Formula & Symmetry & System & Functional & Remark & Result \\
\hline
Y2CoIn8 & P4/mmm & - & PET-OMat-S (machine-learned potential) & - & bulk modulus B 58 GPa \\
La3CuZrS7 & P63 & +2.4% biaxial strain in the (10-10) plane, other dimensions held & r2SCAN meta-GGA & - & average electron effective mass 0.90 m_0 \\
Nb3MoC4 & R-3m & - & PET-MAD-S 1.6 (machine-learned potential) & - & Voigt–Reuss–Hill shear modulus 115.9 GPa; modulus of elasticity (Hill average) 301.8 GPa; C11 401.1 GPa; C12 163.4 GPa; C13 200.2 GPa; C33 351.1 GPa \\
VPd3 & Pm-3m & spins parallel & DFT-LDA & - & electronic density of states near the Fermi level (within about 0.4 eV) 1.009 states/eV per atom; electron spin polarization in an energy window around E_F 73.89 %; maximum site-projected spin moment 1.194 μ_B \\
Ni4Au5 & I4/mmm & - & DFT-LDA & doubtful & electron spin polarization in an energy window around E_F -28.70 % \\
CoPtPdCu & P4mm & spins parallel & DFT (PBEsol) & - & net magnetization 0.63 μB/atom \\
ordered Sn0.5Ge0.5P & I-42d & - & HSE06 hybrid DFT & - & calculated electronic band gap 0.00 eV \\
Ca2ZnSi & Fm-3m & - & DFT (PBEsol) & - & C44 43.75 GPa; Poisson's ratio (Voigt–Reuss–Hill average) 0.201; polycrystalline longitudinal sound velocity 5.333 km s⁻¹; polycrystalline transverse sound velocity 3.261 km s⁻¹; elastic Debye temperature θ_D 378.6 K \\
Bi2STe2 & P2/m & - & r2SCAN+D3(BJ) & - & Bi-site bond length averaged over the 6 nearest neighbours 3.072 Å \\
InAlPSb & P21/m & +2% biaxial strain in the (001) plane & DFT (PBEsol) & - & electronic density of states near the Fermi level (within about 0.2 eV) 0.298 states/eV per atom; mean biaxial stress (tension positive) 1.597 GPa \\
In4AlP4As & R3m & -2% biaxial strain in the (11-20) plane & HSE06 hybrid DFT & - & calculated electronic band gap 1.44 eV \\
SnPt3S4Se4 & P3m1 & at 2 GPa & rev-vdW-DF2 & - & volume 19.7 Å³/atom \\
GdTiO3 & P63/mmc & - & MS-PBEl & doubtful: it includes the strain energy of another functional's geometry & formation energy per atom -3.08 eV per atom \\
Zr6SiSb2 & P-62m & - & r2SCAN+D3(BJ)+SOC & - & electronic density of states near the Fermi level (within about 0.2 eV) 0.369 states/eV per atom \\
CsCl-type PdAl & - & +1% uniaxial strain along [111] & r2SCAN meta-GGA & - & electronic density of states near the Fermi level (within about 0.2 eV) 0.299 states/eV per atom; average band velocity magnitude at E_F 10.99 10⁵ m/s; elastic strain energy 1.017 meV/atom; uniaxial normal stress (compression negative) 2.300 GPa \\
In4Al2P5As & P3m1 & +1.6% biaxial strain in the (0001) plane & GFN1-xTB (tight binding) & - & elastic strain energy 4.471 meV/atom; mean biaxial stress (tension positive) 1.786 GPa \\